First-principles data

We ran PBE0-D3(BJ)/SMD//B3LYP-D4 with no outer waters on the aqueous conversion of [MoCl(OH)3(H2O)2] (distorted octahedral, triplet) to [MoOCl(OH)(H2O)3] (octahedral, singlet) (water in the balanced reaction taken as liquid) (remark: not checked against measurements) and found that its ΔG° at 25 °C is 38.0 kJ/mol.
We ran r2SCAN-D4/SMD//B3LYP-D4 with no outer waters on the aqueous conversion of [Ce(NH3)(H2O)8]⁴⁺ (tricapped trigonal prismatic, singlet) to [Ce(NH3)(H2O)7]⁴⁺ (square antiprismatic, singlet) (water in the balanced reaction taken as liquid) (remark: not checked against measurements) and found that its ΔG° at 25 °C is 7.8 kJ/mol.
When the aqueous conversion of [Mg(C2O4)(H2O)4] (octahedral, singlet, ligand bound by 2 carboxyl O) to [Mg(C2O4)(H2O)3] (trigonal bipyramidal, singlet, ligand bound by 2 carboxyl O) (balanced by liquid water; ligand, in any protonation state: oxalate) is calculated with ωB97M-V/SMD//B3LYP-D4 with no outer waters (remark: not checked against measurements), the ΔG° at 25 °C is 13.1 kJ/mol.
We ran LC-ωPBE-D3(BJ)/SMD//B3LYP-D4 with no outer waters on the aqueous conversion of [Zn(HPO4)(H2O)5] (octahedral, singlet, ligand bound by 1 phosphoryl O, protonated at phosphoryl O) to [Zn(HPO4)(H2O)4] (trigonal bipyramidal, singlet, ligand bound by 1 phosphoryl O, protonated at phosphoryl O) (balanced by liquid water; ligand, in any protonation state: phosphate) (remark: not checked against measurements) and found that its ΔG° at 25 °C is 2.6 kJ/mol.
We ran r2SCAN-D4/SMD//B3LYP-D4 with no outer waters on the aqueous conversion of [Hf(H2PO2)(OH)3(H2O)2] (distorted octahedral, singlet, ligand bound by 1 O) to [Hf(H2PO2)(OH)3(H2O)] (trigonal bipyramidal, singlet, ligand bound by 1 O) (balanced by liquid water; ligand, in any protonation state: hypophosphite) (remark: not checked against measurements) and found that its ΔG° at 25 °C is 21.2 kJ/mol.
When the aqueous conversion of [In(NO3)(H2O)5]²⁺ (octahedral, singlet, ligand bound by 1 O) to [In(NO3)(H2O)6]²⁺ (capped trigonal prismatic, singlet, ligand bound by 1 O) (balanced by liquid water; ligand, in any protonation state: nitrate) is calculated with ωB97M-V/SMD//B3LYP-D4 with no outer waters (remark: not checked against measurements), the ΔG° at 25 °C is 8.6 kJ/mol.
We ran ωB97M-V/SMD//B3LYP-D4 with no outer waters on the aqueous conversion of [TiF3(OH)2]⁻ (trigonal bipyramidal, singlet) to [TiF3(OH)2(H2O)]⁻ (octahedral, singlet) (water in the balanced reaction taken as liquid) (remark: not checked against measurements) and found that its ΔG° at 25 °C is 7.7 kJ/mol.
We ran LC-ωPBE-D3(BJ)/SMD//B3LYP-D4 with no outer waters on the aqueous conversion of [Co(NCS)(H2O)5]⁺ (octahedral, quartet, ligand bound by 1 N) to [Co(NCS)(H2O)4]⁺ (trigonal bipyramidal, quartet, ligand bound by 1 N) (balanced by liquid water; ligand, in any protonation state: thiocyanate) (remark: not checked against measurements) and found that its ΔG° at 25 °C is 12.1 kJ/mol.
We ran r2SCAN-D4/SMD//B3LYP-D4 with no outer waters on the aqueous conversion of [Co(H2PO4)(H2O)5]²⁺ (octahedral, singlet, ligand bound by 1 phosphoryl O, protonated at phosphoryl O ×2) to [Co(H3PO4)(OH)(H2O)4]²⁺ (octahedral, quintet, ligand bound by 1 phosphoryl O, protonated at phosphoryl O ×3) (balanced by liquid water; ligand, in any protonation state: phosphate) (remark: not checked against measurements) and found that its ΔG° at 25 °C is 31.6 kJ/mol.
We ran LC-ωPBE-D3(BJ)/SMD//B3LYP-D4 with no outer waters on the aqueous conversion of [Ta(C7H3NO4)(OH)3(H2O)] (pentagonal bipyramidal, singlet, ligand bound by 2 carboxyl O and 1 ring N) to [Ta(C7H3NO4)(OH)3] (octahedral, singlet, ligand bound by 2 carboxyl O and 1 ring N) (balanced by liquid water; ligand, in any protonation state: dipicolinate) (remark: not checked against measurements) and found that its ΔG° at 25 °C is 19.0 kJ/mol.
We ran ωB97M-V/SMD//B3LYP-D4 with 12 explicit outer waters and a learned potential's vibrations on the aqueous conversion of [In(C3H11N2)(OH)(H2O)4]³⁺ (octahedral, singlet, ligand bound by 1 amine N, protonated at amine N) to [In(C3H11N2)(OH)(H2O)5]³⁺ (pentagonal bipyramidal, singlet, ligand bound by 1 amine N, protonated at amine N) (balanced by liquid water; ligand, in any protonation state: 1,3-diaminopropane) (remark: not checked against measurements; unsure by about 10 kJ/mol) and found that its ΔG° at 25 °C is 37.0 kJ/mol.
We ran r2SCAN-D4/SMD//B3LYP-D4 with no outer waters on the aqueous conversion of [FeF2(H2O)4]⁺ (octahedral, sextet) to [FeF2(H2O)3]⁺ (trigonal bipyramidal, sextet) (water in the balanced reaction taken as liquid) (remark: not checked against measurements) and found that its ΔG° at 25 °C is 27.5 kJ/mol.
When the aqueous conversion of [In(C5HF6O2)(H2O)4]²⁺ (octahedral, singlet, ligand bound by 2 carbonyl O) to [In(C5HF6O2)(H2O)5]²⁺ (pentagonal bipyramidal, singlet, ligand bound by 2 carbonyl O) (balanced by liquid water; ligand, in any protonation state: hexafluoroacetylacetonate) is calculated with r2SCAN-D4/SMD//B3LYP-D4 with no outer waters (remark: not checked against measurements), the ΔG° at 25 °C is 9.4 kJ/mol.
We ran r2SCAN-D4/SMD//B3LYP-D4 with no outer waters on the aqueous conversion of [Fe(NH3)(H2O)5]²⁺ (octahedral, quintet) to [Fe(NH3)(H2O)4]²⁺ (trigonal bipyramidal, quintet) (water in the balanced reaction taken as liquid) (remark: not checked against measurements) and found that its ΔG° at 25 °C is 13.8 kJ/mol.
We ran PBE0-D3(BJ)/SMD//B3LYP-D4 with no outer waters on the aqueous conversion of [Co(C2H6O7P2)(H2O)4]⁺ (octahedral, singlet, ligand bound by 2 phosphoryl O, protonated at alcohol O and phosphoryl O ×2) to [Co(C2H6O7P2)(H2O)3]⁺ (octahedral, quintet, ligand bound by 1 alcohol O and 2 phosphoryl O, protonated at phosphoryl O ×3) (balanced by liquid water; ligand, in any protonation state: 1-hydroxyethane-1,1-diphosphonate) (remark: not checked against measurements) and found that its ΔG° at 25 °C is -23.2 kJ/mol.
We ran r2SCAN-D4/SMD//B3LYP-D4 with no outer waters on the aqueous conversion of [Ni(C2H4NO2)(OH)(H2O)3] (octahedral, triplet, ligand bound by 1 amine N and 1 carboxyl O) to [Ni(C2H4NO2)(OH)(H2O)2] (square pyramidal, triplet, ligand bound by 1 amine N and 1 carboxyl O) (balanced by liquid water; ligand, in any protonation state: glycinate) (remark: not checked against measurements) and found that its ΔG° at 25 °C is 10.7 kJ/mol.